Computed values

| formula | symmetry | case | method | remark | result |
|---|---|---|---|---|---|
| Ni₂Pd₃ | P4/nmm | double counting: fixed, bands: pbesol, kelvin: 600 | PBEsol+DMFT at 600 K with a fixed double counting, paramagnetic | - | computed paramagnetic-phase band gap from dynamical mean-field theory 0.0 eV; DMFT quasiparticle mass enhancement m*/mb 1.98; DMFT Sommerfeld coefficient Cel/T per formula unit 60.5 mJ/(mol K²); maximum persistent local moment μ_loc (one Cartesian component, paramagnetic DMFT) 0.60 μ_B; highest DMFT-calculated instantaneous local moment along the quantization axis 1.08 μ_B |
| Mn3Co2Ge5 | Pmmm | - | r²SCAN | - | average volume per atom 14.3 Å^3/atom |
| Mg₂Ta₇V₂Be₃₂C₂₆ | R3m | - | r²SCAN | - | largest local moment 0.61 μ_B; magnetization 0.00 T; abs(P(EF)) 0.00 %; energy of the lowest non-ferromagnetic order relative to the ferromagnetic state -20 meV per magnetic atom |
| Ag₂₆W₇O₃₄ | C2 | - | HSE | - | computed minimum direct band gap 2.32 eV; computed band-gap energy (incl. SOC) 2.29 eV; ρ_calc 6.02 g/cc; E_compound − E_competing phases 21 meV/atom |
| nickel beryllide | P2₁3 | (221) face, no spin | r²SCAN | - | surface energy 2.49 J m-2 |
| Zn2Al2PN5 | Cmc21 | - | r2SCAN+rVV10 | - | computed VBM–CBM gap 3.61 eV |
| CuSc₂TeO₆ | P4₂/mnm | - | r2SCAN+rVV10 | - | E_f -2.17 eV atom⁻¹ |
| TcAs₄ | P1̄ | (12̄0) face | r²SCAN | perhaps lowered by a distortion | surface energy 0.74 J m-2 |